Within r²SCAN, a neutral vacancy on the Sr sublattice (site 2 of 2) in Sr8AuP5 [I-4] (28-atom supercell, referenced to the pure elements) is found to have an E_form of 3.7 eV.
Within PBEsol, a neutral vacancy on the Ta sublattice in HfTa2C2 [Immm] (35-atom supercell, referenced to the pure elements) is found to have an E_form of 5.1 eV.
Within r2SCAN+D3(BJ), a neutral vacancy on the O sublattice in Ba2AuO2Cl [R-3m] (42-atom supercell, referenced to the pure elements) is found to have an E_form of 3.7 eV.
A neutral Ga-on-In antisite defect (next to 1 In and 3 Se) in In2GaSe3 [C2/m] (36-atom supercell, referenced to the pure elements) was studied in HSE06+D3(BJ) (remark: doubtful: it includes the strain energy of another functional's geometry), where its E_form equals 0.0 eV.